Computed values

[r2SCAN meta-GGA] Ar at the Mo(110)/bcc Ta(110) coincidence interface, most stable site, one solute atom per 0.63 nm², matched at 9:8 surface cells, rotated by 19.5°, Ta strained by 1.1% and 1.1% (remark: an idealized interface, with no sites tried inside the Ta; an atom of the conductor has entered the other material): shortest Ar-Ta distance from the solute = 2.49 Å, shortest Ar-Mo distance from the solute = 2.99 Å, Bader charge of the Ar solute = -0.36 e, Voronoi volume of the Ar solute = 17.9 Å³